Calculated properties

GaNiFe₂ inverse Heusler alloy was studied in PET-OMat-S (machine-learned potential), where its E_form equals -0.17 eV/atom.
PdNb₆Ta [I4/mmm] was studied in r2SCAN meta-GGA, where its atomic volume equals 17.6 Å^3/atom.